Simulation summary

Crystal	Space group	Case	Functional	Remark	Result
copper	#225	decohesion at a (111) layer of tin atoms substituting for copper, Sn areal density 9.04 nm⁻², i.e. 1 per 2 in-plane primitive cells, uncharged cell, interlayer spacing 2.06 Å at the cut	PBEsol on rescaled r2SCAN geometries	not checked against measurements; the guests by themselves already part the crystal	relaxed work of separation (both faces together) 1.415 J/m²
lead(II) selenide	#225	(111) cleavage, cleaved between atomic layers 1.78 Å apart, one surface Se-terminated and the other Pb-terminated	r2SCAN	not checked against measurements; may depend on the slab's thickness	relaxed work of separation (both faces together, in the 1×1 cell) 1.805 J/m²; rigid work of separation (both faces together, unrelaxed) 2.65 J/m²; rigid work of separation per broken bond 0.91 eV
metallic rhodium	#225	(311) cleavage, bulk interplanar distance at the cut d = 1.15 Å	r2SCAN+rVV10 on r2SCAN geometries	not checked against measurements; r2SCAN probably overstates the clean faces' magnetism	relaxed work of separation (both faces together, in the 1×1 cell) 6.17 J/m²; rigid work of separation (both faces together, unrelaxed) 6.40 J/m²; peak traction (in rigid separation, estimated at r2SCAN's peak opening) 35.7 GPa